First-principles data

Crystal; Symmetry; Case; Theory; Remark; Result
W₂N; I4₁/amd, no. 141; freestanding [001]-oriented nanowire, 0.59 nm in diameter,, 18 atoms/cell, cell formula W₁₂N₆, 300 K, I ∥ wire axis; r²SCAN; "not checked against measurements; magnetic here, unlike the bulk, perhaps spuriously; functionals differ widely on its moments; another spin state competes"; "G_ball (ΔEF = -0.2 eV) 1.89 G₀; G_ball (ΔEF = -0.1 eV) 0.833 G₀; G_ball (ΔEF = +0.1 eV) 0.972 G₀; G_ball (ΔEF = +0.2 eV) 1.34 G₀"
OsAl; Pm3̄m, no. 221; freestanding [110]-oriented nanowire, 1.21 nm in diameter,, 36 atoms/cell, cell formula Al₁₈Os₁₈, 300 K, I ∥ wire axis; r²SCAN; "not checked against measurements; magnetic here, unlike the bulk, perhaps spuriously; functionals differ widely on its moments"; "G_ball (ΔEF = -0.2 eV) 7.12 G₀; G_ball (ΔEF = -0.1 eV) 5.43 G₀; G_ball (ΔEF = +0.1 eV) 4.84 G₀; G_ball (ΔEF = +0.2 eV) 5.47 G₀"
Al₂Sc; Fd3̄m, no. 227; freestanding [110]-oriented nanowire, 1.19 nm in diameter,, 33 atoms/cell, cell formula Al₂₂Sc₁₁, 300 K, I ∥ wire axis; PBEsol on rescaled r²SCAN geometries; not checked against measurements; "G_ball (ΔEF = -0.2 eV) 4.63 G₀; G_ball (ΔEF = -0.1 eV) 5.20 G₀; G_ball (ΔEF = +0.1 eV) 3.97 G₀; G_ball (ΔEF = +0.2 eV) 3.25 G₀"
Mo₃Al; Pm3̄n, no. 223; freestanding [110]-oriented nanowire, 0.81 nm in diameter,, 24 atoms/cell, cell formula Al₆Mo₁₈, 300 K, I ∥ wire axis; PBEsol on rescaled r²SCAN geometries; "not checked against measurements; functionals differ widely on its moments; its moments gain little, and may vanish with more k-points"; "ballistic conductance Gb 1.96 G₀; area-normalized ballistic conductance 0.296 ×10¹⁵ S/m²; ballistic conductance per unit area relative to bulk 0.611; σ/σ_bulk (same constant τ) 0.135"
NbSi2; P6222; free-standing 0.58 nm diameter [10-10] nanowire, 15 atoms per repeat, as Nb5Si10, 300 K, current along the wire; PBEsol + non-self-consistent spin-orbit coupling on rescaled r²SCAN geometries; "not checked against measurements; partly reconstructed from the ideal cut"; "G_ball (ΔEF = -0.2 eV) 0.139 G₀; G_ball (ΔEF = -0.1 eV) 0.879 G₀; G_ball (ΔEF = +0.1 eV) 0.855 G₀; G_ball (ΔEF = +0.2 eV) 1.08 G₀"
HfN; Fm3̄m, no. 225; freestanding [110]-oriented nanowire, 1.28 nm in diameter,, 36 atoms/cell, cell formula Hf₁₈N₁₈, 300 K, I ∥ wire axis; r²SCAN; "not checked against measurements; magnetic here, unlike the bulk, perhaps spuriously; another spin state competes"; "G_ball (ΔEF = -0.2 eV) 5.21 G₀; G_ball (ΔEF = -0.1 eV) 4.10 G₀; G_ball (ΔEF = +0.1 eV) 4.41 G₀; G_ball (ΔEF = +0.2 eV) 6.34 G₀"
AuAl2; Fm-3m; free-standing 0.59 nm diameter [100] nanowire, 9 atoms per repeat, as Al6Au3, 300 K, current along the wire; PBEsol on rescaled r²SCAN geometries; "not checked against measurements; partly reconstructed from the ideal cut; run without spin, though it may be magnetic"; "G_ball (ΔEF = -0.2 eV) 1.18 G₀; G_ball (ΔEF = -0.1 eV) 1.61 G₀; G_ball (ΔEF = +0.1 eV) 1.93 G₀; G_ball (ΔEF = +0.2 eV) 1.81 G₀"
Co; Fm3̄m, no. 225; freestanding [110]-oriented nanowire, 0.99 nm in diameter,, longitudinal transport at 300 K, 18 atoms per period; r²SCAN on rescaled PBEsol geometries; "not checked against measurements; a lower magnetic state may have been missed"; "G_ball (ΔEF = -0.2 eV) 12.8 G₀; G_ball (ΔEF = -0.1 eV) 12.8 G₀; G_ball (ΔEF = +0.1 eV) 13.4 G₀; G_ball (ΔEF = +0.2 eV) 12.8 G₀"
Ni; Fm3̄m, no. 225; freestanding [100]-oriented nanowire, 1 nm in diameter,, longitudinal transport at 300 K, 26 atoms per period; GGA-PBEsol; "not checked against measurements; a lower magnetic state may have been missed"; "ballistic conductance Gb 11.6 G₀; area-normalized ballistic conductance 1.15 ×10¹⁵ S/m²; ballistic conductance per unit area relative to bulk 0.592; σ/σ_bulk (same constant τ) 0.590; relative contribution of the majority spin channel to the total ballistic conductance 46 %"
Pt₂Si; I4/mmm, no. 139; freestanding [110]-oriented nanowire, 0.92 nm in diameter,, 24 atoms/cell, cell formula Pt₁₆Si₈, 300 K, I ∥ wire axis; RPBE on rescaled r²SCAN geometries; "not checked against measurements; gapped, so only thermal carriers conduct and the value is very unsure"; "ballistic conductance Gb 0.558 G₀; area-normalized ballistic conductance 0.0634 ×10¹⁵ S/m²; ballistic conductance per unit area relative to bulk 0.119; σ/σ_bulk (same constant τ) 0.0345"
Ru₂Al₃; I4/mmm, no. 139; freestanding [100]-oriented nanowire, 0.92 nm in diameter,, 15 atoms/cell, cell formula Al₉Ru₆, 300 K, I ∥ wire axis; PBEsol on rescaled r²SCAN geometries; not checked against measurements; "ballistic conductance Gb 6.17 G₀; area-normalized ballistic conductance 0.727 ×10¹⁵ S/m²; ballistic conductance per unit area relative to bulk 1.48; σ/σ_bulk (same constant τ) 1.11"
OsSi; Pm3̄m, no. 221; freestanding [100]-oriented nanowire, 0.94 nm in diameter,, 16 atoms/cell, cell formula Os₈Si₈, 300 K, I ∥ wire axis; PBEsol + non-self-consistent spin-orbit coupling on rescaled r²SCAN geometries; "not checked against measurements; functionals differ widely on its moments; its moments gain little, and may vanish with more k-points"; "ballistic conductance Gb 7.48 G₀; area-normalized ballistic conductance 0.839 ×10¹⁵ S/m²; ballistic conductance per unit area relative to bulk 2.36; σ/σ_bulk (same constant τ) 0.879"
Nb₃Al; Pm3̄n, no. 223; freestanding [100]-oriented nanowire, 0.83 nm in diameter,, 16 atoms/cell, cell formula Al₄Nb₁₂, 300 K, I ∥ wire axis; PBEsol on rescaled r²SCAN geometries; "not checked against measurements; very sensitive to the Fermi level"; "G_ball (ΔEF = -0.2 eV) 4.12 G₀; G_ball (ΔEF = -0.1 eV) 3.72 G₀; G_ball (ΔEF = +0.1 eV) 4.98 G₀; G_ball (ΔEF = +0.2 eV) 5.23 G₀"
TaSi₂; P6₂22, no. 180; freestanding [21̄1̄0]-oriented nanowire, 0.83 nm in diameter,, 18 atoms/cell, cell formula Ta₆Si₁₂, 300 K, I ∥ wire axis; PBEsol + non-self-consistent spin-orbit coupling on rescaled r²SCAN geometries; "not checked against measurements; partly reconstructed from the ideal cut; very sensitive to the Fermi level"; "G_ball (ΔEF = -0.2 eV) 3.77 G₀; G_ball (ΔEF = -0.1 eV) 4.36 G₀; G_ball (ΔEF = +0.1 eV) 2.26 G₀; G_ball (ΔEF = +0.2 eV) 2.67 G₀"
Cu₂Al₃; P3̄m1, no. 164; freestanding [101̄0]-oriented nanowire, 0.62 nm in diameter,, 15 atoms/cell, cell formula Al₉Cu₆, 300 K, I ∥ wire axis; r²SCAN; "not checked against measurements; magnetic here, unlike the bulk, perhaps spuriously; another spin state competes"; "ballistic conductance Gb 1.99 G₀; area-normalized ballistic conductance 0.502 ×10¹⁵ S/m²; ballistic conductance per unit area relative to bulk 0.899; σ/σ_bulk (same constant τ) 0.432; percentage of ballistic conductance from the spin channel that dominates transport 50 %"
Al₃Ti; I4/mmm, no. 139; freestanding [110]-oriented nanowire, 0.94 nm in diameter,, tI8 D0₂₂ lattice, 24 atoms per period, as Al₁₈Ti₆, at 300 K, current parallel to the wire; RPBE on rescaled r²SCAN geometries; not checked against measurements; "ballistic conductance Gb 3.04 G₀; area-normalized ballistic conductance 0.330 ×10¹⁵ S/m²; ballistic conductance per unit area relative to bulk 0.690; σ/σ_bulk (same constant τ) 0.375; relative contribution of the majority spin channel to the total ballistic conductance 34 %"
TiSi; Pnma; free-standing 1.02 nm diameter [100] nanowire, 36 atoms per repeat, as Ti18Si18, 300 K, current along the wire; PBEsol on rescaled r²SCAN geometries; "not checked against measurements; functionals differ widely on its moments"; "G_ball (ΔEF = -0.2 eV) 3.04 G₀; G_ball (ΔEF = -0.1 eV) 2.17 G₀; G_ball (ΔEF = +0.1 eV) 1.75 G₀; G_ball (ΔEF = +0.2 eV) 2.02 G₀"
Pd₂Si; P6̄2m, no. 189; freestanding [0001]-oriented nanowire, 1.24 nm in diameter,, 30 atoms/cell, cell formula Pd₂₀Si₁₀, 300 K, I ∥ wire axis; RPBE on rescaled r²SCAN geometries; not checked against measurements; "G_ball (ΔEF = -0.2 eV) 7.94 G₀; G_ball (ΔEF = -0.1 eV) 7.03 G₀; G_ball (ΔEF = +0.1 eV) 4.42 G₀; G_ball (ΔEF = +0.2 eV) 4.92 G₀"
Al3Ir; P63/mmc; free-standing 0.98 nm diameter [0001] nanowire, 38 atoms per repeat, as Al28Ir10, 300 K, current along the wire; RPBE on rescaled r²SCAN geometries; "not checked against measurements; partly reconstructed from the ideal cut; run without spin, though it may be magnetic"; "ballistic conductance Gb 4.49 G₀; area-normalized ballistic conductance 0.453 ×10¹⁵ S/m²; ballistic conductance per unit area relative to bulk 1.20; σ/σ_bulk (same constant τ) 0.789"
Ru₂Si; Pnma, no. 62; freestanding [010]-oriented nanowire, 0.93 nm in diameter,, 21 atoms/cell, cell formula Ru₁₄Si₇, 300 K, I ∥ wire axis; PBEsol on rescaled r²SCAN geometries; "not checked against measurements; functionals differ widely on its moments"; "G_ball (ΔEF = -0.2 eV) 5.29 G₀; G_ball (ΔEF = -0.1 eV) 4.55 G₀; G_ball (ΔEF = +0.1 eV) 4.39 G₀; G_ball (ΔEF = +0.2 eV) 4.12 G₀"
Al₃Hf; I4/mmm, no. 139; freestanding [110]-oriented nanowire, 0.79 nm in diameter,, tI8 D0₂₂ lattice, 16 atoms per period, as Al₁₂Hf₄, at 300 K, current parallel to the wire; PBEsol on rescaled r²SCAN geometries; "not checked against measurements; run without spin, though it may be magnetic"; "G_ball (ΔEF = -0.2 eV) 3.92 G₀; G_ball (ΔEF = -0.1 eV) 2.86 G₀; G_ball (ΔEF = +0.1 eV) 2.37 G₀; G_ball (ΔEF = +0.2 eV) 2.95 G₀"
IrSi; Pnma, no. 62; freestanding [010]-oriented nanowire, 1.05 nm in diameter,, 20 atoms/cell, cell formula Ir₁₀Si₁₀, 300 K, I ∥ wire axis; r²SCAN; "not checked against measurements; magnetic here, unlike the bulk, perhaps spuriously; functionals differ widely on its moments; its moments gain little, and may vanish with more k-points"; "ballistic conductance Gb 5.29 G₀; area-normalized ballistic conductance 0.471 ×10¹⁵ S/m²; ballistic conductance per unit area relative to bulk 0.691; σ/σ_bulk (same constant τ) 0.317; relative contribution of the majority spin channel to the total ballistic conductance 60 %"
Ti; P6₃/mmc, no. 194; freestanding [0001]-oriented nanowire, 0.58 nm in diameter,, longitudinal transport at 300 K, 7 atoms per period; RPBE on rescaled r²SCAN geometries; "not checked against measurements; partly reconstructed from the ideal cut; a lower magnetic state may have been missed; gapped, so only thermal carriers conduct and the value is very unsure"; "ballistic conductance Gb 0.655 G₀; area-normalized ballistic conductance 0.190 ×10¹⁵ S/m²; ballistic conductance per unit area relative to bulk 0.276; σ/σ_bulk (same constant τ) 0.109; relative contribution of the majority spin channel to the total ballistic conductance 33 %"
NbP; I4₁md, no. 109; freestanding [110]-oriented nanowire, 1.58 nm in diameter,, 58 atoms/cell, cell formula Nb₂₉P₂₉, 300 K, I ∥ wire axis; PBEsol on rescaled r²SCAN geometries; "not checked against measurements; partly reconstructed from the ideal cut; functionals differ widely on its moments"; "ballistic conductance Gb 5.48 G₀; area-normalized ballistic conductance 0.219 ×10¹⁵ S/m²; ballistic conductance per unit area relative to bulk 3.05; σ/σ_bulk (same constant τ) 0.983; relative contribution of the majority spin channel to the total ballistic conductance 52 %"